According to r2SCAN + harmonic transition-state theory, He migration by the interstitial mechanism in Ni2Al3 in P-3m1 (in the fastest direction, within the (001) plane) (remark: not checked against measurements) has a log10 of the diffusivity in m²/s (100 °C) of -37.3, a log10 of the diffusivity in m²/s (400 °C) of -22.9, a log10 of the diffusivity in m²/s (800 °C) of -16.2, an activation energy of diffusion (Arrhenius slope at 400 °C) of 2.40 eV and a log10 of the diffusion prefactor D0 in m²/s (400 °C) of -5.0.

According to r2SCAN+rVV10 + harmonic transition-state theory on rescaled r2SCAN geometries and vibrations, hydrogen interstitial migration in Ti5Si3 (titanium silicide) in P6_3/mcm, no. 193 (over-barrier hopping only, along [001], where diffusion is fastest) (remark: not checked against measurements) has a log10 of the diffusivity in m²/s (100 °C) of -12.7, a log10 of the diffusivity in m²/s (400 °C) of -9.8, a log10 of the diffusivity in m²/s (800 °C) of -8.5, an activation energy of diffusion (Arrhenius slope at 400 °C) of 0.47 eV and a log10 of the diffusion prefactor D0 in m²/s (400 °C) of -6.3.